According to DFT-r2SCAN, the (103) surface of NaAgGa6 [P4/mmm] has a surface energy of 0.78 J/m2. According to DFT-r2SCAN, the (011) surface of Y3CTe [Cmcm] has a surface energy of 0.89 J/m2. At the DFT-r2SCAN level, the (011) facet of monoclinic Zn3(AsO4)2 (zinc arsenate) [P2_1/c] shows a surface energy of 0.50 J/m2. At the DFT-r2SCAN level, the (131) surface of ThAl4Si2 [Cmmm] shows a surface energy of 0.90 J/m2. According to DFT-r2SCAN, the (100) facet of orthorhombic BaZrTe3 [Pnma] (remark: perhaps lowered by a distortion) has a surface energy of 0.40 J/m2. At the DFT-r2SCAN level, the (20-1) facet of monoclinic Th4B2C4O [C2/m] shows a surface energy of 1.13 J/m2. According to DFT-r2SCAN, the (100) surface of NaSr4B3N6 [Im-3m] has a surface energy of 1.13 J/m2. At the DFT-r2SCAN level, the (101) facet of tetragonal Fe4CoAl [P4/mmm] shows a surface energy of 2.32 J/m2.